First-principles data

## beta-silicon nitride, substitutional In impurity at the Si site (In_Si), charge -3, In relaxed off the site, like an interstitial beside a vacancy
HSE06 results
remark: its small supercell probably lowers the symmetry
shortest In–N distance among the neighbors of In and of its initial site: 2.19 angstrom
longitudinal spring constant between indium and its nearest nitrogen atom among the neighbors of its relaxed and initial positions: 6.5 eV/Å²
interatomic distance from In to each of its 2nd to 3rd nearest N among the neighbours of In and of its original site: 2.29 angstrom
spring constant for stretching between indium and each of the 2nd through 3rd closest nitrogen atoms adjacent to it or to its initial position: 3.4 eV/Å²
In–N distance (4th nearest N among the neighbors of In and of its original site): 3.74 angstrom
In–N stretching force constant for the 4th nearest N among the neighbors of In and of its initial site: -0.5 eV/Å²